Compound & Symmetry & System & Method & Theoretical band gap E$_g$ [eV] \\
\hline
cubic WTa & Fd$\bar{3}$m & - & DFT-LDA & 0.00 \\
Ca2SnTe3 & Immm & - & DFT-LDA & 1.15 \\
cubic RbTaO$_3$ & Pm$\bar{3}$m & at the lattice parameters of KTaO$_3$ & HSE06 hybrid DFT & 3.49 \\
orthorhombic RbAg$_2$H$_3$ & Immm & at the lattice parameters of RbNa$_2$H$_3$ & r²SCAN+D4 & 0.00 \\
monoclinic NbCdBr$_4$ & C2/m & at the lattice parameters of NbCdI$_4$ & HSE06+D3(BJ) & 0.00 \\
tetragonal Al$_2$SiO & I$\bar{4}$2d & - & HSE06 hybrid DFT & 0.00 \\
SrPbTeO6 & P312 & - & SCAN0 & 4.29 \\
orthorhombic Y$_4$Se$_3$SCl$_4$ & Fmm2 & strained +2.25% in shear between [100] and [001] & HSE06+D3(BJ) & 3.30 \\